Computed values

(010)-oriented disodium cyanamide surface (C2/m, #12), t_film = 19.8 Å by HISS → theoretical Eg (direct) 4.511 eV
NaLiO2 (P63/mmc, #194) by HSE06 → theoretical Eg (direct) 3.762 eV, directionally averaged hole effective mass (harmonic mean) 1.637 m_0
(101)-oriented Mg2GeSe4 surface (I-42m, #121), t_film = 5.2 Å by HSE06 → theoretical Eg (direct) 3.424 eV; vs lab value: bulk Mg2GeSe4 (orthorhombic, Pnma): band gap 2.02 eV (single crystal)
LaInPo2 (Amm2) by HISS+SOC → theoretical Eg (direct) 0.319 eV
cesium peroxide (Cmce, #64) by HSE12s → theoretical Eg (direct) 3.320 eV
PdSeICl (P-1), sheet, 2 layers by rev-vdW-DF2 (remark: doubtful: the cells may differ in a second way, such as a distortion that only some of them made, so their differences needn't come from the stated change) → theoretical Eg (direct) 0.796 eV
(010)-oriented YMoN3 surface (Ama2, #40), t_film = 14.4 Å by HSEsol → theoretical Eg (direct) 2.468 eV
Pb3SnO6 (R-3, #148) by LDA → theoretical Eg (direct) 1.309 eV
(10-10)-oriented CaCuBi surface (P63mc, #186), t_film = 11.9 Å by HSE06 (remark: doubtful) → theoretical Eg (direct) 0.295 eV
KCuTe, thin (11-20)-oriented layer, thickness: approx. 11 Å, indexing: ordered cell by HSE06 → theoretical Eg (direct) 2.264 eV
CuPbAsO4 (P-1, #2) by HISS+SOC → theoretical Eg (direct) 3.852 eV
VPO5 (P4/nmm), sheet, 1 layer by HISS → theoretical Eg (direct) 4.431 eV, directionally averaged hole effective mass (harmonic mean) 1.557 m_0
BaPbF6 (R-3) by HSE06 → theoretical Eg (direct) 5.686 eV
strontium dithionate (R3, #146), ultrathin sheet, 4 layers thick by HSE06+D3 (remark: doubtful: the cells may differ in a second way, such as a distortion that only some of them made, so their differences needn't come from the stated change) → theoretical Eg (direct) 7.133 eV
Na4InBr5, (100) film, about 14 Å thick ({310} on the underlying cubic axes) by r2SCAN → theoretical Eg (direct) 2.607 eV
ThOHCl (R-3m), sheet, 3 layers by TM → theoretical Eg (direct) 4.067 eV
HgPtCl6 (C2/m, #12) by LDA → theoretical Eg (direct) 1.209 eV
Cu2CrSe4 (I-42m, #121), ultrathin sheet, 3 layers thick by rVV10 (remark: doubtful: the gap is so narrow that the bands may be crossed or inverted) → theoretical Eg (direct) 0.382 eV
(110)-oriented InGaSb2 surface (Pmc21, #26), t_film = 7.7 Å by HSE06 → theoretical Eg (direct) 1.308 eV; vs lab value: bulk Ga0.5In0.5Sb (alloy, F-43m): band gap 0.43 eV
(100)-oriented germanium telluride surface (P4/m, #83), t_film = 11.1 Å by AM05 → theoretical Eg (direct) 0.954 eV
In3Al2N3P2 (Cm, #8) by HSEsol → theoretical Eg (direct) 0.430 eV
(11-20)-oriented SrCaZn2Si2 surface (P-3m1, #164), t_film = 10.5 Å by r2SCAN (remark: doubtful: the gap is so narrow that the bands may be crossed or inverted) → theoretical Eg (direct) 0.251 eV
InGa5Se2S4 (Cm, #8) by HSE06+D3 → theoretical Eg (direct) 2.152 eV
AuInTe2 (Pccm, #49) by rVV10 → theoretical Eg (direct) 0.656 eV